Crystal	Symmetry	Functional	Remark	Effective mass of electrons [m0]
monoclinic YScAl2N4	P2/m, no. 10	LDA	doubtful	0.33
trigonal CsRbZrF6	P-3m1, no. 164	GGA-PBEsol	doubtful: the result may have an error that comes from the set-up or the analysis	3.32